Calculated properties

| formula | symmetry | system | functional | remark | result |
|---|---|---|---|---|---|
| orthorhombic Al₄P₂BiSb | Pmm2 | - | MACE-MPA-0 (machine-learned potential) | without LO-TO splitting | highest optical phonon frequency at Γ 364 cm⁻¹ |
| cubic iron diindium tetrasulfide | Fd-3m | [001] axis strained uniaxially by +1.2% | PET-OMat-S (machine-learned potential) | - | strain energy 0.586 meV/atom; σ (uniaxial, tension positive) 0.708 GPa |
| BaVSe3 | P63/mmc | spins alternating (0001) planes | WC | - | mean density of states in a window of roughly ±0.2 eV centred on EF 0.940 states/eV per atom; highest spin moment of any atom 0.999 μ_B |
| orthorhombic Zn₅Se₃Te₂ | Imm2 | - | HSE06@PBE | - | calculated band gap Eg 1.6 eV |
| trigonal RbLiCu₂Te₂ | P-3m1 | - | WC | - | electron effective mass m* 0.12 m0 |
| cubic ScPb₂TaO₆ | - | - | r2SCAN meta-GGA | - | mean atomic volume 14 Å3/atom |
| PtAg6CuAl8 | Pmmm | - | EAM (force field) | doubtful: it relaxed to a cell whose proportions differ from the given one's by over 8% | mean atomic volume 16 Å3/atom |
| ScRh5 | P6/mmm | - | MACE-MPA-0 (machine-learned potential) | without LO-TO splitting | highest optical phonon frequency at Γ 257 cm⁻¹ |
| cubic molybdenum(IV) selenide | Pa-3 | at the lattice parameters of RuSe₂ | SCAN | - | mean density of states in a window of roughly ±0.4 eV centred on EF 0.280 states/eV per atom; DOS spin polarization near EF -37.49 %; highest spin moment of any atom 1.935 μ_B |
| CuO | P42/mmc | -0.8% biaxial strain in the (001) plane | DFT (PBE) | - | calculated band gap Eg 0.0 eV |
| germanium(II) selenide | - | isolated sheet, at the lattice parameters of SnSe | HSE06@PBE | - | calculated lowest direct bandgap 1.980 eV |
| orthorhombic bismuth orthoniobate | - | strained +3% in shear between [100] and [010] | WC | - | directional harmonic mean hole mass ⟨1/mh*⟩⁻¹ 2.241 m0 |